Computed values

Cr(SO4)2Br (C2/m) | r²SCAN+U+rVV10 | plasma frequency 1.17 eV | root-mean-square Fermi velocity 1.69 ×10⁵ m/s | ρ_0 × λ 62.3 ×10⁻¹⁶ Ω m² | smallest principal plasma frequency 0.03 eV | highest plasma frequency ω_p in any direction 1.99 eV | ρλ along the most favorable axis 21.4 ×10⁻¹⁶ Ω m²